DFT results

According to PBEsol on HSE06 geometries, the Fe_Ga–Zn_Ga complex in β-gallia [C2/m, No. 12] (charge -1, spin 5/2, on the Ga site with 4 O at a mean 1.84 Å and the Ga site with 6 O at a mean 2.00 Å, about C1 symmetry, nucleus: Zn with 4 O at 1.92 to 1.96 Å, part of the defect, 3.27 Å from the atom with the most spin) has a CQ(⁶⁷Zn) of 8.24 MHz and a net spin within the atom's Voronoi cell of 0.017 electrons.
According to DD-PBE0 on HSE06 geometries, S on O's site next to a vacancy of O in wurtzite ZnO [P63mc] (charge +1, spin 1/2, about Cs symmetry, nucleus: Zn with 3 O at 1.93 to 1.94 Å, 3.07 Å from the atom with the most spin, mean of 2 alike) (remark: this charge is never the stable one) has a CQ(⁶⁷Zn) of 41.6 MHz and a net spin within the atom's Voronoi cell of 0.168 electrons.
According to hybrid DFT (HSE06), the Hf_Al–Zn_Al complex in aluminum nitride (charge -1, spin 1/2, about Cs symmetry, nucleus: Zn with 4 N at 2.00 to 2.05 Å, part of the defect, 3.05 Å from the atom with the most spin) (remark: the sign means little, as η is near 1) has a CQ(⁶⁷Zn) of -8.02 MHz and a η_EFG of 1.
At the PBEsol on HSE06 geometries level, the Fe_Ga–Zn_Ga complex in gallium(III) nitride (charge 0, spin 2, about C1 symmetry, nucleus: Zn with 4 N at 1.99 to 2.13 Å, part of the defect, 3.19 Å from the atom with the most spin) shows a CQ(⁶⁷Zn) of 23.8 MHz and a net spin within the atom's Voronoi cell of 0.001 electrons.